Relaxed structures from a DFT study of the aqueous cleavage of the Si-O bond of Si(OH)3-OSi(OH)3 (a cluster model of SiO2) by HF; 3 further explicit waters

They can include metastable forms and fragments. Learned potentials proposed many of the starting structures.

The reactants' complex (1 F, 13 H, 10 O and 2 Si atoms, singlet), relaxed in B3LYP-D4 in a continuum of water:
26
pbc="F F F"
O 1.098 -1.862 -1.695
Si 1.348 -1.449 -0.142
O 0.073 -1.933 0.761
O 2.683 -2.2 0.416
O 1.517 0.172 -0.006
Si 0.858 1.641 0.18
O 0.161 1.974 -1.274
O 1.995 2.723 0.615
O -0.232 1.688 1.391
F -2.71 0.983 0.792
O -0.063 -0.609 3.078
O -2.299 -1.033 -0.402
O -0.908 -0.225 -2.6
H 0.401 -1.349 -2.173
H -0.012 -1.533 1.673
H 3.546 -1.992 0.026
H -0.276 2.83 -1.404
H 2.833 2.752 0.129
H -1.179 1.491 1.179
H -2.543 0.079 0.257
H -0.135 0.286 2.684
H -0.883 -0.731 3.582
H -1.944 -0.768 -1.289
H -1.532 -1.465 0.047
H -1.208 -0.125 -3.517
H -0.589 0.658 -2.309
